Simulation summary

Task: estimate the DFT (r2SCAN) result for In4P3As in #156.
Answer: hole mass (harmonic mean over directions) 0.161 m_e

Q: What does rev-vdW-DF2 give for Sn4RuP4 in #1?
A: The hole mass (harmonic mean over directions) is 0.917 m_e.

Q: What does mBEEF give for SrCa2As2 in P-3m1?
A: The hole mass (harmonic mean over directions) is 0.680 m_e.

Task: estimate the MS2 result for Ag3Rb2FrAs2 in #166 (remark: doubtful).
Answer: hole mass (harmonic mean over directions) 0.616 m_e

Q: What does DFT (r2SCAN) give for NbAu3Se2STe in #8?
A: The hole mass (harmonic mean over directions) is 0.413 m_e, the highest zone-centre vibration of the computed cell is 375.7 cm⁻¹ and the energy of mixing from Au3NbSe3Te and Au3NbS3Te in the R3m structure is -1.669 meV/atom.

Q: What does AM05 give for TiHfGe2C4 in #156?
A: The hole mass (harmonic mean over directions) is 1.410 m_e.

Q: What does N12 give for PbTiZn2O6 in #146 (remark: doubtful)?
A: The hole mass (harmonic mean over directions) is 1.938 m_e.

Task: estimate the DFT (r2SCAN) result for KMgVO4 (potassium magnesium vanadate) in #63.
Answer: hole mass (harmonic mean over directions) 2.100 m_e

Task: estimate the AM05 result for ZrRb2Cl4Br2 in #139 (remark: doubtful).
Answer: hole mass (harmonic mean over directions) 1.421 m_e

Q: What does DFT (r2SCAN) give for CdHe2TiF6 in Fm-3m (remark: doubtful)?
A: The hole mass (harmonic mean over directions) is 1.084 m_e.

Q: What does r2SCAN+D3(BJ)-ATM give for CdRb2Cl2Br2 in #139 (remark: doubtful)?
A: The hole mass (harmonic mean over directions) is 5.527 m_e.

Q: What does DFT (r2SCAN) give for ScGaInAsS3 in #8 (remark: doubtful)?
A: The hole mass (harmonic mean over directions) is 0.517 m_e.

Task: estimate the HLE17 result for CaSrSi in #131.
Answer: hole mass (harmonic mean over directions) 0.794 m_e

Q: What does DFT (PBEsol) give for ScCsS2 in #164?
A: The hole mass (harmonic mean over directions) is 0.477 m_e, the shear modulus (Hill average) is 28.66 GPa, the Young's modulus (Hill average) is 72.22 GPa, the elastic constant C11 is 88.88 GPa and the elastic constant C12 is 28.77 GPa.

Task: estimate the DFT-LDA result for ZnCa4Se5 in #166.
Answer: hole mass (harmonic mean over directions) 0.378 m_e

Q: What does vdW-DF2 give for SnLuSbO6 in #149 (remark: doubtful)?
A: The hole mass (harmonic mean over directions) is 3.698 m_e.

Q: What does rVV10 give for AgC2N3 (silver dicyanamide) in #63 (remark: doubtful: it relaxed to a cell whose proportions differ from the given one's by over 8%)?
A: The hole mass (harmonic mean over directions) is 1.344 m_e.

Q: What does DFT (r2SCAN) give for La2SrSnO6 in R-3?
A: The hole mass (harmonic mean over directions) is 1.215 m_e, the shear modulus (Hill average) is 49.98 GPa, the Young's modulus (Hill average) is 127.3 GPa, the elastic constant C11 is 206.7 GPa and the elastic constant C12 is 89.57 GPa.

Task: estimate the DFT (r2SCAN) result for Pb2GeSiO8 in C2/m.
Answer: hole mass (harmonic mean over directions) 4.088 m_e

Task: estimate the DFT (r2SCAN) result for Rh2ZrHfAs2 in #115.
Answer: hole mass (harmonic mean over directions) 0.298 m_e

Task: estimate the rVV10 result for Sn6SiS6O2 in #44 (remark: doubtful).
Answer: hole mass (harmonic mean over directions) 0.714 m_e

Task: estimate the DFT (PBEsol) result for Ga4Ca5SrAs8 in #5.
Answer: hole mass (harmonic mean over directions) 0.185 m_e, shear modulus (Hill average) 27.79 GPa, Young's modulus (Hill average) 70.35 GPa, highest zone-centre vibration of the computed cell 254.5 cm⁻¹, energy of mixing from Ca3Ga2As4 and Sr3Ga2As4 in the C2/c structure 13.29 meV/atom and Poisson's ratio (Hill average) 0.266

Q: What does TM give for Zn3CdO4 in #38 (remark: doubtful: the cell isn't fully relaxed)?
A: The hole mass (harmonic mean over directions) is 0.169 m_e.

Q: What does DFT-LDA give for SnMgPSb in #24?
A: The hole mass (harmonic mean over directions) is 0.152 m_e.